First-principles data

Calculations on InAlN2 in No. 8 (under biaxial strain of +2.4% in the (100) plane, other dimensions fixed) with PET-OMAD-S (machine-learned potential) yield a strain-induced change in total energy of 17.03 meV per atom and an average in-plane stress (σxx + σyy)/2 (tensile > 0) of 8.422 GPa.
With PBE, we obtain for cubic perovskite CaHfO3 in Pm-3m a directionally averaged hole effective mass (harmonic mean) of 1.230 m₀.
Calculations on TaMo3S8 in No. 44 ((010) in-plane biaxial strain of -2.25%) with r2SCAN+D3(BJ) yield a cell volume per atom of 17.5 Å^3/atom.
Calculations on HfZr4O10 in No. 166 (under 5 GPa) with PBEsol yield an electron effective mass m* of 0.79 m₀.
With revPBE+D3(BJ), we obtain for indium monotelluride in No. 194 a GH of 14.90 GPa, an E_VRH of 37.75 GPa, a C11 of 53.71 GPa, a C12 of 17.98 GPa and a C13 of 12.99 GPa.
With PET-OMAD-S (machine-learned potential), we obtain for TiAlNb5Ru7 in No. 38 (+1% [010] uniaxial strain) a strain-induced change in total energy of 1.003 meV per atom and a tension-positive uniaxial stress of 2.129 GPa.
Experiment gives NbN (hexagonal) a formation enthalpy of -55.9 kcal/mol, or -1.21 eV/atom (298 K). With PBE, we obtain for zinc blende niobium nitride in No. 216 a ΔHf of -0.95 eV per atom.
Calculations on calcium stannate in No. 221 (lattice parameters set to CaTiO3 values) with WC yield an electron effective mass m* of 0.28 m₀.